First-principles data

Calculations on a surface Zn atom (bonded to 3 O, and to O of the adsorbate; level with the adsorbate-free surface's top heavy atom) beside reacted acetic acid (split into C2H3O2 (on Zn) and H (on O)) on ZnO(10-10) (wurtzite, clean surface) (adsorbate coverage of 0.75 per nm²) with r2SCAN on r2SCAN+rVV10 geometries (remark: other products may be lower) yield an initial-state Bader charge of Zn (no core hole) of 1.31 e and a final-state Bader charge of Zn, including the core-hole charge of 1.91 e.
With r²SCAN, we obtain for Zn substituting for Cu adjacent to a H interstitial in Cu2O [Pn-3m] (charge 0, atom: Zn with 1 H at 1.62 Å and 2 O at 1.91 to 1.95 Å, part of the defect) a ground-state partial charge on zinc from Bader analysis of 0.99 e.